Simulation summary

* BaLaThCu2AuBi4 (Cc): r2SCAN+rVV10 total magnetic moment per atom 0.00 Bohr magnetons per atom
* TlOsOBr4 (C2/m, #12): r2SCAN+rVV10 total magnetic moment per atom 0.00 Bohr magnetons per atom
* KNiO2 (Pbca, #61): r2SCAN+U total magnetic moment per atom 0.00 Bohr magnetons per atom
* InPS (Pnma): r2SCAN+rVV10 total magnetic moment per atom 0.00 Bohr magnetons per atom